Calculations on Mo_Si in CoSi2(110) (Co/Si-terminated, site depth 3.8 Å) with RPBE on rescaled rev-vdW-DF2 geometries (remark: the same calculation in rev-vdW-DF2 missed its lab check on pure metals) yield a formation energy of substitutional Mo on the Si site (referenced to the elemental solids) of 0.70 eV.
With DFT-PBEsol, we obtain for the step edge parallel to [1-11] between (110) terraces of tungsten silicide (WSi2) (C11b structure, unreconstructed, one layer high, from the vicinal (3 2 -1) surface with terraces 9.8 Å wide, second lowest-energy edge termination in PBEsol at midway chemical potentials, whose least coordinated atom is Si with 5 neighbours, with 1 more Si atom per period than the crystal and its terraces would have) (remark: the same calculation in r2SCAN+rVV10 missed its lab check) a step energy per repeat unit at the midpoint of the pure-element chemical potential limits of 491 meV, a ledge energy per unit length at the centre of the chemical potential window set by the pure elements of 108.6 meV/Å, a formation energy per step period at the chemical potential of elemental tungsten of 826 meV and a formation energy per step period at the chemical potential of elemental silicon of 155 meV.
Calculations on the aqueous equilibrium [MoO3(OH)]⁻ + C2H2O4 ⇌ [MoO2(C2O4)(OH)(H2O)]⁻ (ligand, in any protonation state: oxalate) with ωB97M-V/SMD//B3LYP-D4 with 12 explicit outer waters (remark: not checked against measurements, and ωB97M-V/SMD's mean absolute error on binding constants is 1.8 log units) yield a decadic logarithm of K_eq at 25 °C of 6.3 and a Δ_rG° at 25 °C of -35.8 kJ/mol.
Calculations on the product complex of the gas-phase abstraction MoH2Cp2 + O → MoHCp2 + OH (on the triplet surface) with PW6B95-D3(BJ)//ωB97X-D3(BJ) (remark: not checked against measurements) yield a H_rel (298 K, separated reactants as zero) of -348.4 kJ/mol.
With r2SCAN-D4//ωB97X-D3(BJ), we obtain for the gas-phase dissociative ionization e⁻ + MoO2Cl2(py) → MoO2Cl2⁺ + pyridine + 2 e⁻ (py: pyridine) (remark: not checked against measurements) a thermochemical threshold at 0 K of 12.16 eV.
Calculations on an O atom (bonded to 1 In and 2 Zn; 3.10 Å from the defect) at interstitial H (charge +1; as a hydroxyl; nearest metals Zn at 2.4 Å, Zn at 2.5 Å, Zn at 2.5 Å, In at 2.7 Å and Ga at 2.9 Å) in InGaZnO4 (amorphous) with DFT (r2SCAN) (remark: not checked against measurements; a learned potential made the glass; without the cell's charged background, about 0.2 eV higher per unit of positive charge; with the core hole its sign may differ) yield an initial-state O 1s core-level shift (CLS) from the mean O binding energy in the defect-free film of -0.60 eV and an O 1s binding energy shift in the initial-state approximation, relative to the same atom without the defect of 0.09 eV.
Calculations on the reaction [C4H10O2Si]H* + MoCl5 → [C4H10O2Si]MoCl4* + HCl at a full inhibitor layer of butyltrihydroxysilane (bound by Si(nBu)(OH)3 + H* → SiC4H11O2* + H2O; 2.8 per nm²), less one molecule per cell, on amorphous SiO2 with 4.1 OH/nm² (1.45 nm² supercell) with rev-vdW-DF2//r2SCAN+rVV10 (remark: not checked against measurements; an unconfirmed saddle; one patch of a glass that a learned potential made; the slab has a lower form) yield a transition-state energy relative to the separated reactants of -0.10 eV and an E_TS − E_IS, with the adsorbed state as initial state (IS) of 1.11 eV.
With scalar-relativistic Hartree-Fock, we obtain for an isolated O⁰–O⁰ atom pair (pair energy minus the sum of the isolated-atom energies, lowest state found) (remark: not checked against measurements) an interatomic potential at 0.3 Å of 689.4 eV, an interatomic potential at 0.35 Å of 481.7 eV, an interatomic potential at 0.4 Å of 336.5 eV, an interatomic potential at 0.45 Å of 235.1 eV, an interatomic potential at 0.5 Å of 164.7 eV and an interatomic potential at 0.6 Å of 81.53 eV.
Calculations on the reaction Si2H6* → 2 SiH3* on Mo(110) precovered with 3.6 Br per nm² (1.12 nm² cell) with RPBE//rev-vdW-DF2 (remark: an adsorbed state may be short-lived; only an estimate, as no saddle converged; further bonds break past the saddle) yield a transition-state energy relative to the separately adsorbed products of 2.04 eV.
Calculations on the gas-phase dissociative ionization e⁻ + V(OMe) → V⁺ + OCH3 + 2 e⁻ with B2GP-PLYP-D3(BJ)//ωB97X-D3(BJ) (remark: not checked against measurements) yield a thermochemical threshold at 0 K of 10.42 eV.
Calculations on Si-Ge bond breaking by OH⁻(aq) in SiGe modeled as a SiHF2-GeH3 cluster (associative pathway, 3 additional explicit waters, etchant concentration 1 mol/L) with ωB97M-V/C-PCM//B3LYP-D4 (remark: this method missed its lab check; the change with temperature is unreliable; rough, as its top isn't a saddle; ωB97M-V's barriers for Ge and SiGe are far above those from measured etch rates) yield a log10(k_Eyring/s⁻¹) per bond at 80 °C with 1 mol/L etchant of 5.7.
Calculations on O on P's site in zinc-blende GaP in F-43m (net spin 1 μB at charge 0 and 0 μB at charge -1) with hybrid DFT (HSE06) yield a mass-weighted lattice relaxation ΔQ between the 0 and -1 charge states of 8.33 amu^½ Å and a maximum atomic displacement between charge states 0 and -1 of 0.71 angstrom.
With DFT-PBEsol, we obtain for CaHfO3 (perovskite) (P21/m phase, (001) film, biaxial strain of +2%, a ≤ b in pseudocubic notation) (remark: not checked against measurements) a unit-cell edge length a of 4.054 angstrom, a lattice constant b of 4.054 angstrom, a cell length c of 3.933 angstrom, a formula-unit volume of 64.59 Å3, a mean octahedron–anion–octahedron bond angle of 146.6 ° and a maximum deviation of the cell angles from 90° of 1.9 °.
With PBE0-D3(BJ)/SMD//B3LYP-D4, we obtain for the aqueous cleavage of the Ge-O bond of Ge(OH)3-OSiH3 (a cluster model of SiGe's oxide) by two HF (3 further explicit waters, etchant at 1 mol/L, its parts already together, associative path) (remark: this method missed its lab check) a largest free energy barrier at 25 °C measured from the reactants or any preceding minimum of 54.5 kJ/mol and a base-10 logarithm of the per-bond Eyring rate in s⁻¹ at 25 °C and a pre-associated etchant concentration of 1 mol L⁻¹ of 3.2.
With rev-vdW-DF2//r2SCAN+rVV10, we obtain for the etch step *CuCl + *Cl → CuCl2(g) (the Cu is an adatom, and takes Cl from the terrace) on Cu(100) at a terrace loading of 1.0 Cl/nm² (1.01 nm² surface cell) (remark: not checked against measurements) a reaction energy with the adsorbed products as the final state of -0.02 eV.
With DFT (r2SCAN), we obtain for an O atom (bonded to 1 In, 1 Ga and 1 Zn; 2.85 Å from the defect) at an O vacancy holding two H (charge +2; as one H on metal and a hydroxyl; the missing O was bonded to 2 In, 1 Ga and 1 Zn; nearest metals Ga at 1.9 Å, Zn at 2.4 Å, In at 2.7 Å, In at 3.0 Å and In at 3.7 Å) in a-InGaZnO (In:Ga:Zn = 3:2:1) (remark: such values missed their lab check; a learned potential made the glass) a ¹⁷O quadrupolar coupling constant C_Q of 5.28 MHz and an EFG asymmetry parameter η of 0.58.